DFT results

Q: What does SevenNet-0 (machine-learned potential) give for Hf2CoNi3Si4 (space group C222) (-0.75% biaxial strain in the (001) plane)?
A: The strain energy per atom is 1.122 meV atom⁻¹ and the average in-plane stress (tensile positive) is -1.767 GPa.

Q: What does EAM (force field) give for Fe3Co2Pd2 (space group R3m) (-2.4% uniaxial strain along [0001])?
A: The strain energy per atom is 4.990 meV atom⁻¹ and the uniaxial stress σ (positive in tension) is -5.311 GPa.